DFT results

Within r²SCAN+D3(BJ), C18H10Cl2 (P-1) (at 6 GPa) (remark: without LO-TO splitting) is found to have a top optical phonon of 3247 cm-1.
Sc2Te (P63mc) was studied in SCAN, where its calculated band gap equals 0.00 eV.
VPdPt (#59) was studied in r²SCAN+SOC, where its density of states within about 0.4 eV of the Fermi level equals 0.741 states/eV per atom.
Within GGA-PBEsol, HfCuPb (#62) ((100) biaxial strain, ε = +1%) is found to have a density of states within about 0.4 eV of the Fermi level of 0.532 states/eV per atom, an energy relative to the unstrained cell of 1.814 meV/atom and a mean in-plane stress, positive in tension of 1.539 GPa.
Within mBJ, Zn<sub>2</sub>Mg<sub>3</sub>S<sub>4</sub>Se (#160) is found to have a calculated smallest direct gap of 3.567 eV.
Within r²SCAN, Y2CoCu (P4/mmm) (remark: not the ground state) is found to have a net moment of 0.18 μB/atom.
half-Heusler YNiBi was studied in GW (G₀W₀@PBE), where its calculated smallest direct gap equals 0.814 eV.
Within PET-OMAD-S (machine-learned potential), Pd<sub>2</sub>Ge<sub>3</sub> (#194) is found to have a volume of 17.2 Å³/atom.
LiLuS<sub>2</sub> (#166) was studied in SCAN, where its hole mass (harmonic mean over directions) equals 0.899 m_e.
cerium orthovanadate (#15) (in the CeNbO<sub>4</sub> lattice) was studied in GGA-PBEsol, where its largest spin moment on one atom equals 0.722 μB.
Hg2Ge2PAs3 (C2) (+1% biaxial strain in the (001) plane) was studied in r²SCAN, where its lattice constant a equals 8.457 Å, its lattice constant b equals 11.37 Å, its lattice constant c equals 8.316 Å, its density equals 6.665 g/cm³, its mean distance to the nearest neighbour equals 2.463 Å and its shortest distance from As to its first shell of neighbours equals 2.444 Å.
TiZrVS<sub>6</sub> (#156) was studied in HSE, where its net moment equals 0.11 μB/atom.
In<sub>3</sub>Ga<sub>3</sub>PAs<sub>5</sub> (#146) (-0.5% [0001] uniaxial strain) was studied in r²SCAN0, where its calculated smallest direct gap equals 1.435 eV.
Fe<sub>7</sub>Pt<sub>2</sub>Ni<sub>5</sub> (#123) was studied in PBEsol+DMFT, where its largest lasting moment of a d shell in the paramagnet equals 2.336 μB and its largest instantaneous moment of a d shell equals 2.653 μB.
Within r²SCAN, CuTi<sub>2</sub>Sb<sub>3</sub> (#115) ([100], [001] shear strain component = +1.8%) is found to have a density of states within about 0.2 eV of the Fermi level of 0.696 states/eV per atom, an energy relative to the unstrained cell of 0.883 meV/atom and a shear stress of 0.798 GPa.
Within GGA-PBEsol, RbCaSbI<sub>6</sub> (#149) (remark: doubtful) is found to have a hole mass (harmonic mean over directions) of 5.069 m_e.